Computed values

Crystal	System	Method	Remark	Result
GaAs(110) slab, initially bare, with H surface coverage of 11.8 atoms per square nanometre	1.35 nm² cell	r2SCAN+rVV10	a rebuilt layer, which a real surface needn't reach; from a provisional projection	mean ICOHP in the starting surface of the arsenic–gallium back bonds that remain intact, surface As subsequently bonded to 1 added H -5.16 eV; post-modification mean ICOHP of surviving back bonds to Ga at surface As bonded to 1 added H -4.90 eV
GaN(10-10) slab, initially bare, with H surface coverage of 8.1 atoms per square nanometre	0.99 nm² cell	r2SCAN+rVV10	from a provisional projection	mean ICOHP in the starting surface of the nitrogen–gallium back bonds that remain intact, surface N subsequently bonded to 1 added H -7.05 eV; post-modification mean ICOHP of surviving back bonds to Ga at surface N bonded to 1 added H -5.51 eV